Simulation summary

compound & symmetry & case & theory & remark & result & lab value \\
\hline
tetragonal C₂La & I4/mmm & - & DFT (r2SCAN) & doubtful: it includes the strain energy of another functional's geometry & energy of formation -0.41 eV per atom & formation enthalpy = -17 kcal/mol (298 K) \\
CuInP2Se6 & P-31c & sheet, 1 layer & PBE+D3 & doubtful: it includes the strain energy of another functional's geometry & energy of formation -0.15 eV per atom & - \\
cubic PdSe₂ (palladium selenide) & Pa-3 & Se_Pd× center, 24-atom supercell, Se-rich conditions & DFT-PBE & - & defect formation energy 1.22 eV & - \\
Ge₃PbSSe₂Te & - & 2D sheet & SevenNet-l3i5 (machine-learned potential) & - & energy of formation -0.20 eV per atom & - \\
orthorhombic HfNbO₄ (hafnium niobium oxide) & Pmmn & - & DFT (r2SCAN) & doubtful & density of states within about 0.4 eV of the Fermi level 0.508 states/eV per atom & - \\
trigonal Al₂As₂GaP & P3m1 & (11-20) surface plane, 5.9 Å thick & DFT (LDA) & - & electron affinity 5.16 eV & - \\
rhombohedral CaHfNP & R3m & (11-20) surface plane, 7.0 Å thick & PET-OMat-S (machine-learned potential) & - & surface energy 0.89 J/m² & - \\
trigonal MgZn₅O₆ (magnesium zinc oxide) & P3m1 & Mg_Zn× center (site 5 of 5), relative to the pure elements, supercell of 36 atoms & RPBE & doubtful: it includes the strain energy of another functional's geometry & defect formation energy -2.20 eV & - \\
triclinic As₃Ga₆NPSb & P1 & Si_As center (site 3 of 3), substituted fraction x = 1/12 & DFT (LDA) & doubtful: it includes the strain energy of another functional's geometry & substitution energy 1.03 eV & - \\
cubic ordered Zn₀.₅Hg₀.₅In₂S₄ & F-43m & - & PBE+D3(BJ) & - & mean electron mass 0.09 electron masses & - \\
Bi₂STe₂ & - & 2D sheet & DFT-PBE & - & ionization potential 5.47 eV & - \\
rhombohedral ordered Rb₀.₅K₀.₅Cl & R-3m & (11-20) surface plane, 4.5 Å thick & PBE+D3(BJ) & doubtful: it includes the strain energy of another functional's geometry & surface energy 0.31 J/m² & - \\